DFT results

formula; symmetry; method; remark; result
hexagonal Li₂NbH₆; P6̄2m; DFT-r2SCAN; the crystal is unstable; reaction energy for H₂ evolution -0.11 eV per molecule
monoclinic Ba₂Mg₃H₁₀; C2/m; DFT-r2SCAN; -; "reaction energy for H₂ evolution 0.93 eV per molecule; first-stage gravimetric H₂ release capacity 0.38 %"
K2PtCl6-type potassium hexahydridosilicate; -; DFT-r2SCAN; -; "reaction energy for H₂ evolution 0.55 eV per molecule; first-stage gravimetric H₂ release capacity 3.59 %"
Na2GaH5; I41/amd; DFT-r2SCAN; the crystal is unstable; reaction energy for H₂ evolution -0.12 eV per molecule
rhombohedral SrNiH₆; R3̄m; DFT-r2SCAN; -; "reaction energy for H₂ evolution -0.02 eV per molecule; first-stage gravimetric H₂ release capacity 1.32 %"
orthorhombic BaMgH₄; Cmcm; DFT-r2SCAN; the crystal is unstable; reaction energy for H₂ evolution 0.91 eV per molecule